Computed values

Crystal & Space group & Case & Method & Remark & Formation enthalpy [eV] \\
\hline
trigonal BaYPt$_{2}$P$_{2}$ & P$\bar{3}$m1 & neutral yttrium vacancy (V$_{Y}$), 24-atom cell, from the pure elements & r2SCAN & - & 5.4 \\
trigonal Ni$_{2}$Ag$_{2}$Cu$_{2}$Al$_{9}$ & P3m1 & neutral aluminum vacancy (V$_{Al}$) (site 6 of 9), 45-atom cell, from the pure elements & PBEsol & - & 1.6 \\
tetragonal MgPd$_{2}$Ag & P4/mmm & neutral silver antisite on the magnesium site (Ag$_{Mg}$), 32-atom cell, from the pure elements & HSE06 & doubtful: it includes the strain energy of another functional's geometry & 1.8 \\
rhombohedral Ti$_{3}$PtSe$_{6}$ & R$\bar{3}$ & neutral platinum antisite on the selenium site (Pt$_{Se}$), 30-atom cell, from the pure elements & r2SCAN+SOC & doubtful: it includes the strain energy of another functional's geometry & 1.6 \\
monoclinic Cd$_{4}$ZnS$_{3}$Se$_{2}$ & Cm & neutral hydrogen interstitial (H$_{i}$), 30-atom cell, from the pure elements & LDA & doubtful: it includes the strain energy of another functional's geometry & 1.3 \\
monoclinic Ca$_{2}$FeSbO$_{6}$ & P2$_{1}$/c & neutral calcium vacancy (V$_{Ca}$), 40-atom cell, from the pure elements & HSE06 & not the ground state & 10.0 \\
GaAl5PAs5 & R3 & neutral As vacancy (site 1 of 3), 24-atom cell, from the pure elements & vdW-DF2 & doubtful & 3.9 \\
tetragonal Al$_{5}$N$_{4}$P & I$\bar{4}$m2 & neutral aluminum vacancy (V$_{Al}$) (site 3 of 3), 50-atom cell, from the pure elements & PBEsol & - & 5.3 \\